Calculated properties

interstitial H in amorphous In-Sn-Zn oxide (In:Sn:Zn = 3:1:2), 145-atom sample no. 1 | HSE06 (relaxed in HSE06) + transition-state theory with r2SCAN prefactors (remark: a learned potential made the glass; the activation energy is too high, to judge by measurements) | log10 D (cm²/s) at 100 °C, q = +1: -17.9 | log10 D (cm²/s) at 200 °C, q = +1: -14.7 | log10 D (cm²/s) at 300 °C, q = +1: -12.5 | log10 D (cm²/s) at 400 °C, q = +1: -10.9
hydrogen interstitial defect in amorphous In-Ga-Zn oxide of metal composition In:Ga:Zn = 1:2:1, independent structural model 8 with 171 atoms | DD-PBE0 + transition-state theory with r2SCAN prefactors (remark: a learned potential made the glass; the activation energy is too high, to judge by measurements) | log10 D (cm²/s) at 100 °C, q = +1: -23.6 | log10 D (cm²/s) at 200 °C, q = +1: -18.8 | log10 D (cm²/s) at 300 °C, q = +1: -15.6 | log10 D (cm²/s) at 400 °C, q = +1: -13.4
an O vacancy in amorphous Ga-Zn oxide (Ga:Zn = 1:2), 156-atom sample no. 7 | HSE06 + transition-state theory with r2SCAN prefactors (remark: a learned potential made the glass; not checked against measurements; corrected for the glass's own relaxation) | log₁₀(D / cm² s⁻¹) at 100 °C for E$_{F}$ = E$_{CBM}$, including trapping at q = 0: -21.1 | log₁₀(D / cm² s⁻¹) at 200 °C for E$_{F}$ = E$_{CBM}$, including trapping at q = 0: -16.4 | log₁₀(D / cm² s⁻¹) at 300 °C for E$_{F}$ = E$_{CBM}$, including trapping at q = 0: -13.5 | log₁₀(D / cm² s⁻¹) at 400 °C for E$_{F}$ = E$_{CBM}$, including trapping at q = 0: -11.6
an O vacancy in amorphous In-Ga-Zn oxide (In:Ga:Zn = 1:1:2), 162-atom sample no. 8 | r2SCAN + transition-state theory (remark: a learned potential made the glass; not checked against measurements; corrected for the glass's own relaxation) | log₁₀(D / cm² s⁻¹) at 100 °C for E$_{F}$ = E$_{CBM}$, including trapping at q = 0: -15.0 | log₁₀(D / cm² s⁻¹) at 200 °C for E$_{F}$ = E$_{CBM}$, including trapping at q = 0: -12.3 | log₁₀(D / cm² s⁻¹) at 300 °C for E$_{F}$ = E$_{CBM}$, including trapping at q = 0: -10.5 | log₁₀(D / cm² s⁻¹) at 400 °C for E$_{F}$ = E$_{CBM}$, including trapping at q = 0: -9.3
interstitial H in amorphous In-Ga-Zn oxide (In:Ga:Zn = 2:3:1), mean over samples | HSE06 (relaxed in HSE06) + transition-state theory with r2SCAN prefactors (remark: a learned potential made the glass; the activation energy is too high, to judge by measurements) | log₁₀(D / cm² s⁻¹) at 100 °C for E$_{F}$ = E$_{CBM}$, including trapping at q = -1: -19.8 | log₁₀(D / cm² s⁻¹) at 200 °C for E$_{F}$ = E$_{CBM}$, including trapping at q = -1: -16.0 | log₁₀(D / cm² s⁻¹) at 300 °C for E$_{F}$ = E$_{CBM}$, including trapping at q = -1: -13.5 | log₁₀(D / cm² s⁻¹) at 400 °C for E$_{F}$ = E$_{CBM}$, including trapping at q = -1: -11.7
interstitial H in amorphous In-Ga-Zn oxide (In:Ga:Zn = 2:1:2), 161-atom sample no. 7 | HISS + transition-state theory with r2SCAN prefactors (remark: a learned potential made the glass; the activation energy is too high, to judge by measurements) | log10 D (cm²/s) at 100 °C, q = +1: -21.6 | log10 D (cm²/s) at 200 °C, q = +1: -17.2 | log10 D (cm²/s) at 300 °C, q = +1: -14.3 | log10 D (cm²/s) at 400 °C, q = +1: -12.3
interstitial H in non-crystalline Ga$_{2}$O$_{3}$, independent structural model 7 with 180 atoms | r2SCAN + transition-state theory (remark: a learned potential made the glass; the activation energy is too high, to judge by measurements) | log₁₀(D / cm² s⁻¹) at 100 °C for E$_{F}$ = E$_{CBM}$, including trapping at q = -1: -17.0 | log₁₀(D / cm² s⁻¹) at 200 °C for E$_{F}$ = E$_{CBM}$, including trapping at q = -1: -13.9 | log₁₀(D / cm² s⁻¹) at 300 °C for E$_{F}$ = E$_{CBM}$, including trapping at q = -1: -11.9 | log₁₀(D / cm² s⁻¹) at 400 °C for E$_{F}$ = E$_{CBM}$, including trapping at q = -1: -10.4
amorphous gallium zinc oxide (Ga:Zn = 1:1 in atomic ratio) with interstitial hydrogen, independent structural model 5 with 162 atoms | HSE06 (relaxed in HSE06) + transition-state theory with r2SCAN prefactors (remark: a learned potential made the glass; the activation energy is too high, to judge by measurements) | log10 D (cm²/s) at 100 °C, q = +1: -15.4 | log10 D (cm²/s) at 200 °C, q = +1: -12.6 | log10 D (cm²/s) at 300 °C, q = +1: -10.7 | log10 D (cm²/s) at 400 °C, q = +1: -9.4
O-vacancy defect in a-In-Ga-Zn-O of metal composition In:Ga:Zn = 4:1:1 (atomic), independent structural model 3 with 174 atoms | HISS + transition-state theory with r2SCAN prefactors (remark: a learned potential made the glass; not checked against measurements) | log₁₀(D / cm² s⁻¹) at 100 °C for E$_{F}$ = E$_{CBM}$, including trapping at q = 0: -15.0 | log₁₀(D / cm² s⁻¹) at 200 °C for E$_{F}$ = E$_{CBM}$, including trapping at q = 0: -12.1 | log₁₀(D / cm² s⁻¹) at 300 °C for E$_{F}$ = E$_{CBM}$, including trapping at q = 0: -10.3 | log₁₀(D / cm² s⁻¹) at 400 °C for E$_{F}$ = E$_{CBM}$, including trapping at q = 0: -9.0
O-vacancy defect in a-InGaZnO$_{4}$ cooled at 3 K ps⁻¹, independent structural model 3 with 168 atoms | HSE06 (relaxed in HSE06) + transition-state theory with r2SCAN prefactors (remark: a learned potential made the glass; not checked against measurements) | log10 D (cm²/s) at 100 °C, q = +2: -18.8 | log10 D (cm²/s) at 200 °C, q = +2: -15.0 | log10 D (cm²/s) at 300 °C, q = +2: -12.6 | log10 D (cm²/s) at 400 °C, q = +2: -11.0
V_O defect in amorphous In-Ga oxide, In/Ga = 1/1, independent structural model 1 with 180 atoms | HSE06 (relaxed in HSE06) + transition-state theory with r2SCAN prefactors (remark: a learned potential made the glass; not checked against measurements; the highest saddle's energy is only estimated) | log10 D (cm²/s) at 100 °C, q = +2: -20.5 | log10 D (cm²/s) at 200 °C, q = +2: -16.5 | log10 D (cm²/s) at 300 °C, q = +2: -14.0 | log10 D (cm²/s) at 400 °C, q = +2: -12.2
V_O defect in amorphous In-Zn oxide, In/Zn = 1/1, independent structural model 4 with 162 atoms | HSE06 (relaxed in HSE06) + transition-state theory with r2SCAN prefactors (remark: a learned potential made the glass; not checked against measurements; the highest saddle's energy is only estimated) | log10 D (cm²/s) at 100 °C, q = +2: -20.6 | log10 D (cm²/s) at 200 °C, q = +2: -16.5 | log10 D (cm²/s) at 300 °C, q = +2: -13.9 | log10 D (cm²/s) at 400 °C, q = +2: -12.0
O-vacancy defect in a-In-Ga-Zn-O of metal composition In:Ga:Zn = 5:1:3 (atomic), independent structural model 1 with 168 atoms | HSE06 + transition-state theory with r2SCAN prefactors (remark: a learned potential made the glass; not checked against measurements; a lower path may be missing) | log10 D (cm²/s) at 100 °C, q = +2: -19.2 | log10 D (cm²/s) at 200 °C, q = +2: -15.8 | log10 D (cm²/s) at 300 °C, q = +2: -13.5 | log10 D (cm²/s) at 400 °C, q = +2: -12.0
O-vacancy defect in a-In-Ga-Zn-O of metal composition In:Ga:Zn = 1:1:4 (atomic), independent structural model 1 with 156 atoms | HISS + transition-state theory with r2SCAN prefactors (remark: a learned potential made the glass; not checked against measurements) | log₁₀(D / cm² s⁻¹) at 100 °C for E$_{F}$ = E$_{CBM}$, including trapping at q = 0: -31.1 | log₁₀(D / cm² s⁻¹) at 200 °C for E$_{F}$ = E$_{CBM}$, including trapping at q = 0: -24.7 | log₁₀(D / cm² s⁻¹) at 300 °C for E$_{F}$ = E$_{CBM}$, including trapping at q = 0: -20.4 | log₁₀(D / cm² s⁻¹) at 400 °C for E$_{F}$ = E$_{CBM}$, including trapping at q = 0: -17.4
hydrogen interstitial defect in amorphous In-Ga-Zn oxide of metal composition In:Ga:Zn = 2:2:1, independent structural model 3 with 168 atoms | HISS + transition-state theory with r2SCAN prefactors (remark: a learned potential made the glass; the activation energy is too high, to judge by measurements) | log₁₀(D / cm² s⁻¹) at 300 °C for E$_{F}$ = E$_{CBM}$, including trapping at q = -1: -13.2 | log₁₀(D / cm² s⁻¹) at 400 °C for E$_{F}$ = E$_{CBM}$, including trapping at q = -1: -11.5
an O vacancy in amorphous In-Zn oxide (In:Zn = 1:3), mean over samples | DD-PBE0 + transition-state theory with r2SCAN prefactors (remark: a learned potential made the glass; not checked against measurements) | log₁₀(D / cm² s⁻¹) at 100 °C for E$_{F}$ = E$_{CBM}$, including trapping at q = 0: -19.7 | log₁₀(D / cm² s⁻¹) at 200 °C for E$_{F}$ = E$_{CBM}$, including trapping at q = 0: -15.7 | log₁₀(D / cm² s⁻¹) at 300 °C for E$_{F}$ = E$_{CBM}$, including trapping at q = 0: -13.0 | log₁₀(D / cm² s⁻¹) at 400 °C for E$_{F}$ = E$_{CBM}$, including trapping at q = 0: -11.3
V_O defect in amorphous In-Ga oxide, In/Ga = 1/5, independent structural model 1 with 180 atoms | HSE06 + transition-state theory with r2SCAN prefactors (remark: a learned potential made the glass; not checked against measurements) | log₁₀(D / cm² s⁻¹) at 100 °C for E$_{F}$ = E$_{CBM}$, including trapping at q = 0: -23.1 | log₁₀(D / cm² s⁻¹) at 200 °C for E$_{F}$ = E$_{CBM}$, including trapping at q = 0: -18.7 | log₁₀(D / cm² s⁻¹) at 300 °C for E$_{F}$ = E$_{CBM}$, including trapping at q = 0: -15.7 | log₁₀(D / cm² s⁻¹) at 400 °C for E$_{F}$ = E$_{CBM}$, including trapping at q = 0: -13.6
V_O defect in amorphous In-Ga oxide, In/Ga = 2/1, independent structural model 3 with 180 atoms | HSE06 (relaxed in HSE06) + transition-state theory with r2SCAN prefactors (remark: a learned potential made the glass; not checked against measurements) | log10 D (cm²/s) at 100 °C, q = +2: -17.5 | log10 D (cm²/s) at 200 °C, q = +2: -13.9 | log10 D (cm²/s) at 300 °C, q = +2: -11.5 | log10 D (cm²/s) at 400 °C, q = +2: -9.8
an O vacancy in amorphous Ga-Zn oxide (Ga:Zn = 5:1), 174-atom sample no. 2 | HSE06 + transition-state theory with r2SCAN prefactors (remark: a learned potential made the glass; not checked against measurements) | log10 D (cm²/s) at 100 °C, q = +2: -23.0 | log10 D (cm²/s) at 200 °C, q = +2: -18.3 | log10 D (cm²/s) at 300 °C, q = +2: -15.3 | log10 D (cm²/s) at 400 °C, q = +2: -13.2
O-vacancy defect in a-In-Ga-Zn-O of metal composition In:Ga:Zn = 1:4:1 (atomic), independent structural model 3 with 174 atoms | r2SCAN + transition-state theory (remark: a learned potential made the glass; not checked against measurements) | log10 D (cm²/s) at 100 °C, q = +2: -20.9 | log10 D (cm²/s) at 200 °C, q = +2: -16.4 | log10 D (cm²/s) at 300 °C, q = +2: -13.5 | log10 D (cm²/s) at 400 °C, q = +2: -11.5
amorphous indium gallium oxide (In:Ga = 1:2 in atomic ratio) with interstitial hydrogen, independent structural model 3 with 180 atoms | HISS + transition-state theory with r2SCAN prefactors (remark: a learned potential made the glass; the activation energy is too high, to judge by measurements) | log10 D (cm²/s) at 100 °C, q = +1: -17.9 | log10 D (cm²/s) at 200 °C, q = +1: -14.3 | log10 D (cm²/s) at 300 °C, q = +1: -11.9 | log10 D (cm²/s) at 400 °C, q = +1: -10.3
an O vacancy in amorphous In-Ga-Zn oxide (In:Ga:Zn = 3:2:1), 174-atom sample no. 8 | HISS + transition-state theory with r2SCAN prefactors (remark: a learned potential made the glass; not checked against measurements) | log10 D (cm²/s) at 100 °C, q = +2: -22.3 | log10 D (cm²/s) at 200 °C, q = +2: -17.9 | log10 D (cm²/s) at 300 °C, q = +2: -15.1 | log10 D (cm²/s) at 400 °C, q = +2: -13.1
O-vacancy defect in a-In-Ga-Zn-O of metal composition In:Ga:Zn = 3:1:1 (atomic), independent structural model 5 with 168 atoms | HSE06 (relaxed in HSE06) + transition-state theory with r2SCAN prefactors (remark: a learned potential made the glass; not checked against measurements; corrected for the glass's own relaxation) | log₁₀(D / cm² s⁻¹) at 100 °C for E$_{F}$ = E$_{CBM}$, including trapping at q = 0: -13.8 | log₁₀(D / cm² s⁻¹) at 200 °C for E$_{F}$ = E$_{CBM}$, including trapping at q = 0: -11.4 | log₁₀(D / cm² s⁻¹) at 300 °C for E$_{F}$ = E$_{CBM}$, including trapping at q = 0: -9.9 | log₁₀(D / cm² s⁻¹) at 400 °C for E$_{F}$ = E$_{CBM}$, including trapping at q = 0: -8.8
amorphous indium zinc oxide (In:Zn = 1:2 in atomic ratio) with interstitial hydrogen, independent structural model 1 with 156 atoms | HSE06 (relaxed in HSE06) + transition-state theory with r2SCAN prefactors (remark: a learned potential made the glass; the activation energy is too high, to judge by measurements) | log10 D (cm²/s) at 100 °C, q = +1: -16.5 | log10 D (cm²/s) at 200 °C, q = +1: -13.3 | log10 D (cm²/s) at 300 °C, q = +1: -11.2 | log10 D (cm²/s) at 400 °C, q = +1: -9.8
hydrogen interstitial defect in amorphous In-Ga-Zn oxide of metal composition In:Ga:Zn = 1:3:2, independent structural model 5 with 168 atoms | HSE06 (relaxed in HSE06) + transition-state theory with r2SCAN prefactors (remark: a learned potential made the glass; the activation energy is too high, to judge by measurements) | log10 D (cm²/s) at 100 °C, q = +1: -20.6 | log10 D (cm²/s) at 200 °C, q = +1: -16.5 | log10 D (cm²/s) at 300 °C, q = +1: -13.8 | log10 D (cm²/s) at 400 °C, q = +1: -12.0
O-vacancy defect in a-In-Ga-Zn-O of metal composition In:Ga:Zn = 3:1:2 (atomic), independent structural model 7 with 168 atoms | DD-PBE0 + transition-state theory with r2SCAN prefactors (remark: a learned potential made the glass; not checked against measurements) | log10 D (cm²/s) at 100 °C, q = +2: -23.8 | log10 D (cm²/s) at 200 °C, q = +2: -19.0 | log10 D (cm²/s) at 300 °C, q = +2: -15.9 | log10 D (cm²/s) at 400 °C, q = +2: -13.8
amorphous indium zinc oxide (In:Zn = 1:5 in atomic ratio) with interstitial hydrogen, average over samples | r2SCAN + transition-state theory (remark: a learned potential made the glass; the activation energy is too high, to judge by measurements) | log10 D (cm²/s) at 100 °C, q = +1: -16.2 | log10 D (cm²/s) at 200 °C, q = +1: -13.1 | log10 D (cm²/s) at 300 °C, q = +1: -11.1 | log10 D (cm²/s) at 400 °C, q = +1: -9.7
interstitial H in non-crystalline In$_{2}$O$_{3}$, independent structural model 5 with 180 atoms | HISS + transition-state theory with r2SCAN prefactors (remark: a learned potential made the glass; the activation energy is too high, to judge by measurements) | log10 D (cm²/s) at 100 °C, q = +1: -20.4 | log10 D (cm²/s) at 200 °C, q = +1: -16.2 | log10 D (cm²/s) at 300 °C, q = +1: -13.5 | log10 D (cm²/s) at 400 °C, q = +1: -11.7
V_O defect in amorphous Ga-Zn oxide, Ga/Zn = 1/5, independent structural model 3 with 150 atoms | HSE06 (relaxed in HSE06) + transition-state theory with r2SCAN prefactors (remark: a learned potential made the glass; not checked against measurements) | log₁₀(D / cm² s⁻¹) at 100 °C for E$_{F}$ = E$_{CBM}$, including trapping at q = 0: -33.0 | log₁₀(D / cm² s⁻¹) at 200 °C for E$_{F}$ = E$_{CBM}$, including trapping at q = 0: -26.4 | log₁₀(D / cm² s⁻¹) at 300 °C for E$_{F}$ = E$_{CBM}$, including trapping at q = 0: -22.2 | log₁₀(D / cm² s⁻¹) at 400 °C for E$_{F}$ = E$_{CBM}$, including trapping at q = 0: -19.2
interstitial H in amorphous In-Ga-Zn oxide (In:Ga:Zn = 4:2:3), 168-atom sample no. 5 | r2SCAN + transition-state theory (remark: a learned potential made the glass; the activation energy is too high, to judge by measurements) | log10 D (cm²/s) at 100 °C, q = +1: -20.1 | log10 D (cm²/s) at 200 °C, q = +1: -15.8 | log10 D (cm²/s) at 300 °C, q = +1: -13.1 | log10 D (cm²/s) at 400 °C, q = +1: -11.1
O-vacancy defect in a-In-Ga-Zn-O of metal composition In:Ga:Zn = 2:1:1 (atomic), independent structural model 3 with 171 atoms | r2SCAN + transition-state theory (remark: a learned potential made the glass; not checked against measurements) | log₁₀(D / cm² s⁻¹) at 100 °C for E$_{F}$ = E$_{CBM}$, including trapping at q = 0: -18.1 | log₁₀(D / cm² s⁻¹) at 200 °C for E$_{F}$ = E$_{CBM}$, including trapping at q = 0: -14.3 | log₁₀(D / cm² s⁻¹) at 300 °C for E$_{F}$ = E$_{CBM}$, including trapping at q = 0: -11.8 | log₁₀(D / cm² s⁻¹) at 400 °C for E$_{F}$ = E$_{CBM}$, including trapping at q = 0: -10.0
interstitial H in amorphous In-Ga-Zn oxide (In:Ga:Zn = 5:1:6), 162-atom sample no. 3 | HSE06 (relaxed in HSE06) + transition-state theory with r2SCAN prefactors (remark: a learned potential made the glass; the activation energy is too high, to judge by measurements) | log10 D (cm²/s) at 100 °C, q = +1: -18.3 | log10 D (cm²/s) at 200 °C, q = +1: -14.6 | log10 D (cm²/s) at 300 °C, q = +1: -12.3 | log10 D (cm²/s) at 400 °C, q = +1: -10.6